[r2SCAN meta-GGA] Hf5NbCN5 (P3m1), at 16 GPa: average DOS within approximately ±0.4 eV of the Fermi level = 0.274 states/eV per atom
[DFT-LDA] Pb3Si5C4 (P3m1), under an applied pressure of 12 GPa: average DOS within approximately ±0.4 eV of the Fermi level = 0.198 states/eV per atom
[r2SCAN meta-GGA] antimony (Cmmm): average DOS within approximately ±0.4 eV of the Fermi level = 0.501 states/eV per atom, ΔE (vs. I41/amd phase) = -115.5 meV/atom
[r2SCAN meta-GGA] hafnium niobium oxide (Hf3NbO8) (P-4m2), under an applied pressure of 6 GPa (remark: doubtful): average DOS within approximately ±0.4 eV of the Fermi level = 0.260 states/eV per atom